the elementary step NH3* + O* → NH2* + OH* on Rh(100) was studied in rev-vdW-DF2 (remark: the barrier may be too low, as DFT didn't follow the whole path), where its N-H distance in the transition state (breaking bond) equals 1.54 Å, its H-O distance in the transition state (forming bond) equals 1.07 Å, its magnitude of the transition state's imaginary frequency (rigid slab) equals 108 cm-1, its net Bader charge on the adsorbate in the transition state equals -0.68 e and its zero-point correction to the forward barrier equals -0.08 eV.